First-principles data

Q: What does PBEsol on HSE06 geometries give for Ca on Al's site next to Zn on Al's site in wurtzite AlN (P63mc) (charge +1, spin 3/2, about Cs symmetry, nucleus: Al with 4 N at 1.86 to 1.89 Å, 3.97 Å from the atom with the most spin, mean of 2 alike) (remark: a state with opposed spins is lower; the ground state is unsure; the isotropic part lacks core polarization)?
A: The isotropic ²⁷Al HFCC is -7.04 MHz and the ²⁷Al dipolar hyperfine coupling b (A<sub>∥</sub> = a<sub>iso</sub> + 2b) is 0.39 MHz.

Q: What does DFT-r2SCAN give for SiC (F-43m) (in tension along [210], other stresses relaxed)?
A: The [001] lateral strain at a longitudinal tensile strain of 1% is -0.3 %, the [001] lateral strain at a longitudinal tensile strain of 2.5% is -0.7 %, the [001] lateral strain at a longitudinal tensile strain of 5% is -1.5 %, the [001] lateral strain at a longitudinal tensile strain of 7.5% is -2.2 %, the [001] lateral strain at a longitudinal tensile strain of 10% is -3.0 % and the [001] lateral strain at a longitudinal tensile strain of 12.5% is -3.8 %.

Q: What does DFT-PBEsol give for the band of the O-H stretch of OH bonded to Si (one mode per cell) at the reacting site before the step Sn-O-H* + HfCl4 → Sn-O-HfCl3* + HCl (earlier: SnCl4 binds at O-H and loses Cl as HCl, then H2O replaces the grafted group's Cl with OH, releasing HCl (three times)) on hydroxylated α-cristobalite SiO<sub>2</sub>(101) (single silanols, 4.9 OH/nm²) (lateral cell size 1.6 nm²) (remark: not checked against measurements; rough, from few k-points)?
A: The IR intensity per cell summed over both in-plane directions is 170 km/mol.

Q: What does r²SCAN+rVV10 on rev-vdW-DF2 geometries give for an ordered monolayer of the sulfonic acid C18H38O3S (R-SO3H → RSO3* + ½ H2, R = octadecyl) on unmodified NiAl (110) surface (remark: this kind of calculation missed its lab check)?
A: The packing density with the lower energy per molecule (3.46 vs. 4.33) is 3.46 molecules/nm².

Task: estimate the rev-vdW-DF2 + harmonic transition-state theory result for diffusion of subsurface F toward the Si-terminated TaSi<sub>2</sub>(10-12) surface (subsurface (up to 2.15 Å deep) → surface, most stable site of each, for the weakest-bound F at 9.8 atoms/nm² (10/cell), others still adsorbed) (remark: not checked against measurements; the layer reconstructs the surface, and other reconstructions may be lower; metastable, as a structure with a displaced host atom lies over 1 eV lower; the saddle leads to a state with another adatom moved).
Answer: log₁₀ rate constant (s⁻¹) at 200 °C 10.8, log₁₀ rate constant (s⁻¹) at 300 °C 11.1 and log₁₀ rate constant (s⁻¹) at 400 °C 11.4

Task: estimate the RPBE on r²SCAN geometries result for Zn_Ta substitutional defect in amorphous Ta<sub>50</sub>C<sub>25</sub>N<sub>25</sub> (arithmetic mean over sites) (remark: not checked against measurements; a learned potential made the glass).
Answer: substitutional defect formation energy (bulk Zn and bulk Ta reservoirs) 2.01 eV

Q: What does DFT-HSE06 give for P on O's site in rutile TiO2 (P42/mnm) (remark: this charge state isn't settled)?
A: The off-center displacement of P (charge state +7) is 1.68 Å.

Q: What does transition-state theory on PBEsol give for a Nb monomer at a close-packed step on V(110) (remark: the same calculation in r2SCAN+rVV10 missed its lab check on barriers)?
A: The per-path rate constant for interlayer hopping down the step at 25 °C is 1.5e-11 s⁻¹, the per-path rate constant for interlayer hopping down the step at 100 °C is 6.8e-07 s⁻¹, the per-path rate constant for interlayer hopping down the step at 250 °C is 0.14 s⁻¹ and the per-path rate constant for interlayer hopping down the step at 400 °C is 130 s⁻¹.

Q: What does DFT-r2SCAN give for an O atom (bonded to 3 In; 2.97 Å from the defect) at an O vacancy (charge +2; the missing O was bonded to 2 In, 1 Ga and 1 Zn; nearest metals In at 2.1 Å, Ga at 2.4 Å, In at 2.7 Å, Zn at 2.7 Å and In at 3.5 Å) in amorphous multicomponent oxide with In, Ga and Zn cations in a mole ratio of 2:1:1 (remark: such values missed their lab check; a learned potential made the glass)?
A: The NQCC C_Q for ¹⁷O is 4.89 MHz and the electric field gradient asymmetry parameter is 0.22.

Q: What does DFT-PBEsol give for planar-constrained hexagonal h-ZnO with 16.7% of the cations replaced by Na and 16.7% by Ga (zero external stress, random alloy modelled by one Zn<sub>32</sub>Na<sub>8</sub>Ga<sub>8</sub>O<sub>48</sub> SQS) (remark: not checked against measurements)?
A: The a is 3.479 Å and the lattice parameter c is 4.412 Å.

Q: What does DFT-PBEsol give for As at the Σ3 (112)[1-10] symmetric tilt grain boundary of bcc Mo (solute coverage of one atom per 0.73 nm²) (remark: the same calculation in r2SCAN missed its lab check)?
A: The ΔE<sub>seg</sub> for the most stable segregation site, bulk Mo substitutional reference (negative = attractive) is -0.34 eV.

Q: What does HISS give for V_Si near the SiO<sub>2</sub>/Si(111) interface (d = 8.0 Å into Si from interface 1, 4 bonded Si neighbours) (remark: one site in one model; a nearby site is lower; a lower state of another sort isn't counted; the same calculation in HSE06 missed its lab check)?
A: The effective U for charge state 0 is 0.77 eV and the effective U for charge state -1 is 0.07 eV.